zincite (ZnO), Cu_Zn-Sn_Zn complex, charge +2, spin 1/2, about C1 symmetry, nucleus: Cu with 4 O at 1.89 to 2.30 Å, part of the defect and with the most spin by r2SCAN on HSE06 geometries (remark: transition-metal guests' couplings missed their lab check; the orbital term is left out, and may be large) => axial hyperfine parameter b of copper-63 (A∥ = a_iso + 2b) -238 MHz